DFT results

- ferroelectric orthorhombic ZrO2: rigid-ion Morse (force field) energy difference ΔE with respect to the P21/c phase -5.28 meV atom⁻¹
- GeO2 (I41/amd): MACE-MPA-0 (machine-learned potential) energy difference ΔE with respect to the P21/c phase 61.22 meV atom⁻¹